The reaction N-SiHCl2* + NH2 → N-SiHCl(NH2)* + Cl (ligand's substitution by a radical; following N-H* + SiHCl3 → N-SiHCl2* + HCl; the grafted Si is bonded to one NH of the surface) on β-Si3N4(0001) terminated with 6.0 NH2 and 6.0 NH groups per nm² (lateral cell area of 1.50 nm²) was studied in rev-vdW-DF2//r2SCAN+rVV10 (remark: not checked against measurements; an electron probably moves on adsorption; the surface has already gained unpaired spins), where its E_ads before reaction (negative = bound) equals -1.28 eV.

Within r2SCAN+rVV10, the etch step (*O)2SiCl2 + Cl2(g) → (*O)SiCl3 + *OCl (Cl2 breaking the Si-O back bond; once the site has reacted with 1 HCl) on α-cristobalite SiO2(101) with 4.9 single silanols per nm² (1.63 nm² cell) (remark: not checked against measurements) is found to have an adsorption energy E_ads before reaction (negative = exothermic) of -0.39 eV and a ΔE (separated reactants → product) of 1.21 eV.

The reaction Si-H* + SiH3(NMe2) → Si-SiH3* + HNMe2 (ligand exchange on a hydrogen-ended surface) on Si(100)-(2×1), with one H on each dimer atom (1.18 nm² cell) was studied in RPBE//r2SCAN+rVV10 (remark: not checked against measurements), where its adsorption energy E_ads of the reactant (negative = exothermic) equals 0.26 eV, its net energy change from isolated reactants to isolated products equals 0.09 eV, its energy change on going from infinitely separated reactants to surface-bound products, before any desorb equals 0.29 eV and its energy change on desorption of the product molecule (adsorbed → gas) equals -0.20 eV.

Within rev-vdW-DF2//r2SCAN+rVV10, the reaction AsH2C(CH3)3(g) + Cl* → AsHC(CH3)3* + HCl(g) (exchange with a surface group; the molecule's H atom bonds to the surface group's Cl atom, and the rest of the molecule stays on the surface) at a surface Ga atom on otherwise clean GaAs(111)A-2×2 (a neighbouring As bears H, 1.66 nm² cell) (remark: not checked against measurements) is found to have an E_ads before reaction (negative = bound) of -0.83 eV, an E(separated products) − E(separated reactants) of 0.78 eV, a reaction energy excluding product desorption (separated reactants to adsorbed products) of 0.57 eV and an energy needed to release the adsorbed product into the gas phase of 0.21 eV.

Within HSE06-D3(BJ)//r2SCAN+rVV10, the etch step (*Ge)SiI3 + I(g) → *Ge• + SiI4(g) (I• breaking the last Si-Ge back bond, from the Si side) on Ge(111) covered by 1 ML H (one per top Ge atom) (A = 1.25 nm² per surface cell) (remark: not checked against measurements; without the halogen atom's spin-orbit coupling) is found to have an E_ads before reaction (negative = bound) of -0.43 eV and a best-site net reaction energy including product desorption, relative to the separated reactants of 0.08 eV.

The etch step (*Ge)2(*SiH)Ge• + CH2F2(g) → (*Ge)2(*SiH)GeF + CH2F(g) (the dangling bond taking F from CH2F2) on Si0.5Ge0.5(100)-(2×1):H (one H per dimer atom) (1.22 nm² slab model) was studied in HSE06-D3(BJ)//r2SCAN+rVV10 with a CCSD(T) cluster correction (remark: not checked against measurements; one random arrangement of the alloy), where its adsorption energy E_ads before reaction (negative = exothermic) equals -0.17 eV, its net energy change from isolated reactants to isolated products equals 0.40 eV, its final-state energy relative to the separated reactants (products still adsorbed) equals 0.18 eV and its energy required to desorb the volatile reaction product equals 0.22 eV.

Within HSE06-D3(BJ)//r2SCAN+rVV10, the reaction O-H* + Sn(NMe2)4 → O-Sn(NMe2)3* + HNMe2 (first ligand exchange) on hydroxylated m-HfO2(-111) (2.3 terminal OH, 2.3 bridging OH and 2.3 H2O per nm²) (lateral cell area of 1.31 nm²) (remark: not checked against measurements) is found to have an E_ads before reaction (negative = bound) of -1.43 eV, an E(separated products) − E(separated reactants) of -0.42 eV, an E(separated products, best site found) − E(separated reactants) of -1.94 eV, a reaction energy excluding product desorption (separated reactants to adsorbed products) of -1.38 eV and an energy needed to release the adsorbed product into the gas phase of 0.96 eV.